DFT results

Crystal & Space group & Functional & Result \\
\hline
CsRbBeSiTe4 & C2 & r²SCAN+rVV10 & density 4.36 g/cm³; energy above competing phases 17 meV/atom; cohesive energy 3.26 eV/atom \\
CaAg3F6 & Cmmm & r2SCAN meta-GGA & volume 15.8 Å³ per atom \\
Rb17BaMg9OF35 & I4mm & r²SCAN+rVV10 & volume 15.8 Å³ per atom \\
(021) LaGa6 surface & C2/m & r2SCAN meta-GGA & work function 4.04 eV \\